* HNb2 (C2/m): HSE06 lowest zone-centre optic mode frequency (negative when imaginary) -445.3 1/cm
* AlGeLa2 (Amm2): PBEsol lowest zone-centre optic mode frequency (negative when imaginary) 87.92 1/cm
* CdNa2O2 (I4/mmm): PBEsol+D3 lowest zone-centre optic mode frequency (negative when imaginary) 92.49 1/cm
* YPd2Al (P63/mmc), +2.25% shear strain between [11-20] and [1-100]: PBEsol lowest zone-centre optic mode frequency (negative when imaginary) 75.50 1/cm
* Ta2NbRu (P4/mmm), -0.75% biaxial strain in the (100) plane: PET-OMAD-S (machine-learned potential) lowest zone-centre optic mode frequency (negative when imaginary) 116.0 1/cm
* HfO8PbZr2 (I-42m), at 5 GPa: PBEsol lowest zone-centre optic mode frequency (negative when imaginary) 62.98 1/cm, mean electronic dielectric constant ε∞ 6.045, polarization-averaged long-wavelength refractive index 2.459, birefringence (ne − no) -0.151
* Cu2GaO4Sc (P-3m1): PET-OMat-S (machine-learned potential) lowest zone-centre optic mode frequency (negative when imaginary) 45.30 1/cm, average κL at 300 K 12.39 W m-1 K-1, lattice thermal conductivity perpendicular to the c axis at 300 K 10.06 W m-1 K-1, κph ∥ c at 300 K 17.05 W m-1 K-1, average κL at 300 K (isotopically pure) 12.58 W m-1 K-1
* B5N4P (Imm2): PBEsol lowest zone-centre optic mode frequency (negative when imaginary) 297.1 1/cm
* Ge3IrLa (I4mm): PET-OMAD-S (machine-learned potential) lowest zone-centre optic mode frequency (negative when imaginary) 74.62 1/cm
* TeZr (P-6m2): LDA lowest zone-centre optic mode frequency (negative when imaginary) 212.5 1/cm
* hcp Ti, +0.5% uniaxial strain along [11-20]: PBEsol lowest zone-centre optic mode frequency (negative when imaginary) 128.3 1/cm
* chalcopyrite As2GeZn: PBEsol lowest zone-centre optic mode frequency (negative when imaginary) 66.43 1/cm